First-principles data

LiAgMoCl6 [P-31c]
functional: r2SCAN+U
effective density of states in the valence band at room temperature: 1.3e+20 per cm³
VB1–VB2 splitting in the spin channel of the VBM: 0.00 eV
energy spacing ΔE between the α- and β-spin valence-band tops: 0.25 eV

triclinic potassium titanium iodide KTiI3 [P1]
functional: r2SCAN+U+rVV10
effective density of states in the valence band at room temperature: 3.5e+20 per cm³
VB1–VB2 splitting in the spin channel of the VBM: 0.00 eV
energy spacing ΔE between the α- and β-spin valence-band tops: 0.00 eV

orthorhombic cesium iron oxide CsFeO4 [Pnma]
functional: r2SCAN+U
effective density of states in the valence band at room temperature: 1.2e+21 per cm³
VB1–VB2 splitting in the spin channel of the VBM: 0.00 eV
energy spacing ΔE between the α- and β-spin valence-band tops: 0.72 eV

monoclinic rubidium thallium fluoride RbTl2F8 [C2/m]
functional: r2SCAN
effective density of states in the valence band at room temperature: 2.4e+20 per cm³
VB1–VB2 splitting in the spin channel of the VBM: 0.04 eV
energy spacing ΔE between the α- and β-spin valence-band tops: 0.04 eV

K2U(BO3)2 [R-3m]
functional: r2SCAN+U
effective density of states in the valence band at room temperature: 3.4e+20 per cm³
VB1–VB2 splitting in the spin channel of the VBM: 0.30 eV
energy spacing ΔE between the α- and β-spin valence-band tops: 1.98 eV

trigonal cesium gallium neptunium bromide CsGaNpBr6 [P312]
functional: r2SCAN+rVV10
effective density of states in the valence band at room temperature: 1.6e+20 per cm³
VB1–VB2 splitting in the spin channel of the VBM: 0.58 eV
energy spacing ΔE between the α- and β-spin valence-band tops: 0.13 eV

trigonal NiS2O6F2 [P-3]
functional: r2SCAN+U+rVV10
effective density of states in the valence band at room temperature: 5.7e+20 per cm³
VB1–VB2 splitting in the spin channel of the VBM: 0.15 eV
energy spacing ΔE between the α- and β-spin valence-band tops: 0.33 eV

FrCeS2 [P63/mmc]
functional: r2SCAN+rVV10
effective density of states in the valence band at room temperature: 2.3e+21 per cm³
VB1–VB2 splitting in the spin channel of the VBM: 0.00 eV
energy spacing ΔE between the α- and β-spin valence-band tops: 2.06 eV